With r2SCANh, we obtain for monoclinic Al7P6Sb [Cm] (at 1 GPa) a computed E_g^dir of 1.277 eV. With DFT (LDA), we obtain for monoclinic Al4SeS3 [Cm] a computed VBM–CBM gap of 1.14 eV. With DFT-r2SCAN, we obtain for orthorhombic AuFr4Br3 [Cmmm] a direction-averaged hole mass m_h (harmonic mean) of 1.710 m_e and a median ħω of optical transitions of 8.557 eV. With DFT-HSE06, we obtain for tetragonal Sn4Fe [P4/mcc] (remark: doubtful) an electronic DOS in a window of about ±0.2 eV centered on the Fermi energy of 0.136 states/eV per atom.